Simulation summary

Formula	System	Functional	Remark	Result
aqueous scission of the indium–oxygen bond in In(OH)₂(H₂O)-OIn(OH)₂(H₂O) (a molecular model for In₂O₃) by HF in the presence of H₃O⁺	1 M pre-complexed etchant, +3 explicit H2O, new metal-ligand bond forms first	ωB97M-V/SMD//B3LYP-D4	this method missed its lab check; a structure keeps a stray imaginary mode; includes the metal's uptake of water; the metal may hold too few waters; forms with a further bridge, which can be much lower, were left out	free-energy difference at 25 °C (first intermediate, with the bond intact and a non-water entering group attached to the metal, minus separated reactants) -153.9 kJ mol⁻¹
the aqueous oxidation of the In-P bond of In(OH)2(H2O)-PH2 (a cluster model of InP) by H2O2	3 further explicit waters, etchant at 1 mol/L, multistep oxidation	ωB97M-V/SMD//B3LYP-D4	this method missed its lab check; includes the metal's uptake of water; the metal may hold too few waters	ΔG(INT1) relative to the separated reactants, bond intact and no new ligand but water on the metal after oxidant cleavage, 25 °C -322.7 kJ mol⁻¹; Gibbs energy at 25 °C of the second transition state, where the indium–oxygen bond forms, referenced to infinitely separated reactants -307.7 kJ mol⁻¹; Gibbs energy of the second intermediate relative to the separated reactants (with the bond whole and a new group other than water on the metal after the oxidant has split, 25 °C) -323.3 kJ/mol; TS3 free energy relative to infinitely separated reactants (In–O bond-forming step with 2 H transfers, T = 25 °C) -284.8 kJ mol⁻¹
wet chemical oxidation of the Ga-Sb bond in GaSb (cluster model Ga(OH)₂(H₂O)-SbH₂) by aqueous Br₂	3 more waters included explicitly, 1 mol dm⁻³ etchant, oxidation proceeds stepwise	PBE0-D3(BJ)/SMD//B3LYP-D4	this method missed its lab check; includes the metal's uptake of water; the metal may hold too few waters	ΔG(INT1) relative to the separated reactants, bond intact and no new ligand but water on the metal after oxidant cleavage, 25 °C -178.6 kJ mol⁻¹; Gibbs energy of the second intermediate relative to the separated reactants, with the bond intact and no new group other than water on the metal after the oxidant has split, 25 °C -214.7 kJ mol⁻¹; relative Gibbs energy of the post-reaction complex (25 °C, separated reactants as zero) -269.8 kJ mol⁻¹
the aqueous cleavage of the Zr-O bond of Zr(OH)3-OZr(OH)3 (a cluster model of ZrO2) by HF with H3O⁺	3 further explicit waters, etchant at 1 mol/L, its parts already together, a path on which the metal first binds the new group	ωB97M-V/C-PCM//B3LYP-D4	this method missed its lab check; includes the metal's uptake of water; the metal may hold too few waters; forms with a further bridge, which can be much lower, were left out	free-energy difference at 25 °C (first intermediate, with the bond intact and a non-water entering group attached to the metal, minus separated reactants) -224.6 kJ mol⁻¹; free energy at 25 °C of the second activated complex (2 hydrogen transfers) relative to the sum of the individual reactant free energies -183.3 kJ mol⁻¹; ΔG(separated reactants → Int2) at 25 °C, with the bond still intact and a new ligand other than water on the metal -228.7 kJ mol⁻¹; Gibbs free energy change from the isolated reactants to transition state 3 (zirconium–oxygen bond scission) at 25 °C -169.6 kJ mol⁻¹
the aqueous cleavage of the Si-O bond of SiF3-OSi(OSiH3)3 (a cluster model of SiO2) by H3PO4	3 further explicit waters, etchant at 1 mol/L, associative path	ωB97M-V/C-PCM//B3LYP-D4	this method missed its lab check	G(first intermediate, adduct) − G(separated reactants) at 25 °C 6.0 kJ mol⁻¹
aqueous Si(OH)F₂-OSiH₃ + H₂F₃⁻ reaction (Si–O cleavage, SiO₂ cluster model)	with 3 extra explicit water molecules and 1 M etchant, via an associative route	PBE0-D3(BJ)/SMD//B3LYP-D4	this method missed its lab check	G(first intermediate, adduct) − G(separated reactants) at 25 °C 2.6 kJ mol⁻¹
H₃PO₄-aided B-O hydrolysis step in the aqueous etching of borosilicate glass (cluster model BF₂-OSi(OH)₃)	with 3 extra explicit water molecules and 1 M etchant, via an associative route	LC-ωPBE-D3(BJ)/SMD//B3LYP-D4	this method missed its lab check	G(first intermediate, adduct) − G(separated reactants) at 25 °C -32.4 kJ mol⁻¹